DFT results

| Formula | Space group | System | Functional | Remark | Result |
|---|---|---|---|---|---|
| (100)-oriented orthorhombic Co1 Si1 W1 surface | Pnma | t<sub>film</sub> = 12.0 Å | PBE | doubtful: it includes the strain energy of another functional's geometry | surface energy per unit area 3.19 J/m^2 |
| trigonal Cd1 S2 Zn1 | P3m1 | - | LDA | - | calculated minimum direct energy gap 1.107 eV |
| orthorhombic Al4 Ga1 N5 | Imm2 | carbon-for-nitrogen substitution (next to 2 Al and 2 Ga), x_C = 10% | PBE | doubtful | cell spin magnetic moment 0.488 μ_B; max. atomic spin moment m<sub>s</sub> 0.081 μ_B |
| (110)-oriented tetragonal Al3 Co1 Ni2 surface | P4/mmm | t<sub>film</sub> = 8.0 Å | LDA | doubtful: it includes the strain energy of another functional's geometry | surface energy per unit area 2.18 J/m^2 |
| BC8 tin | - | - | rSCAN | - | electronic density of states near the Fermi level (within about 0.4 eV) 0.239 states/eV per atom |
| (11-20)-oriented rhombohedral Co1 Cu1 Si4 surface | R-3m | t<sub>film</sub> = 7.7 Å | BLYP | - | E<sub>vac</sub> − E<sub>F</sub> 4.11 eV |
| hexagonal C2 Nb1 Ta1 | P-6m2 | - | PET-OMAD-S (machine-learned potential) | - | formation energy per atom -0.44 eV/atom |
| (111)-oriented L12 hafnium trialuminide surface | Pm-3m | t<sub>film</sub> = 21.1 Å | PBEsol | - | E<sub>vac</sub> − E<sub>F</sub> 4.43 eV |
| rhombohedral germanium selenide | - | - | PBE | - | hole effective mass (harmonic mean over directions) 0.221 m0 |
| tetragonal Nb1 Pd1 Y1 | I4mm | - | PET-OMat-S (machine-learned potential) | - | formation energy per atom -0.20 eV/atom |
| trigonal C1 Ge2 K2 S1 | P3m1 | - | PBE+D3(BJ) | - | electronic density of states near the Fermi level (within about 0.2 eV) 0.704 states/eV per atom |
| (010)-oriented orthorhombic Au1 La1 surface | Cmcm | t<sub>film</sub> = 17.0 Å | revPBE | - | electronic density of states near the Fermi level (within about 0.2 eV) 1.004 states/eV per atom |
| hexagonal Na1 Pt2 Se3 | P6<sub>3</sub>mc | - | vdW-DF | doubtful: it includes the strain energy of another functional's geometry | formation energy per atom -0.47 eV/atom |
| anti-NiAs-type niobium nitride | - | bismuth-for-niobium substitution, site fraction 1/18 | PBE | - | electronic density of states near the Fermi level (within about 0.4 eV) 0.248 states/eV per atom |
| CoNi6 | C2/m | (100) surface, 9.9 Å film | r2SCAN | - | E<sub>vac</sub> − E<sub>F</sub> 4.62 eV |
| orthorhombic cesium calcium chloride | Cmmm | neutral interstitial lithium, (110) biaxial strain ε = -1.5% (indexed on the ordered crystal's axes), 30 atoms per cell, elemental reference states | PET-OMat-S (machine-learned potential) | - | defect formation energy 0.21 eV |
| (110)-oriented cubic niobium monoxide surface | Pm-3m | t<sub>film</sub> = 9.9 Å | MACE-MPA-0 (machine-learned potential) | - | surface energy per unit area 2.09 J/m^2 |
| In2AlAs3 | I-4m2 | (100) surface, 8.5 Å film | PBE0@PBE | - | E<sub>vac</sub> − E<sub>CBM</sub> 3.51 eV |
| WTe2 | Pmn21 | sheet, 1 layer | PBE+D3(BJ) | - | cleavage energy 0.58 J/m^2 |
| tetragonal Ir1 O4 Ti1 | P-42<sub>1</sub>m | neutral titanium vacancy, 24-site supercell | r2SCAN | - | electronic density of states near the Fermi level (within about 0.4 eV) 0.541 states/eV per atom |
| (010)-oriented cotunnite-type calcium hydride surface | - | t<sub>film</sub> = 7.1 Å | PBEsol | - | VBM depth below vacuum 4.35 eV |
| SnGe2SeTe2 | P3m1 | (010) surface, 8.5 Å film | vdW-DF | - | E<sub>vac</sub> − E<sub>CBM</sub> 3.99 eV |
| trigonal Pt1 Se4 Sn1 | P-3m1 | gallium-for-tin substitution, site fraction 1/4 | rVV10 | - | electronic density of states near the Fermi level (within about 0.4 eV) 0.223 states/eV per atom |
| hexagonal N3 Nb1 V2 | P-62m | - | TPSS | - | calculated band gap 0.00 eV |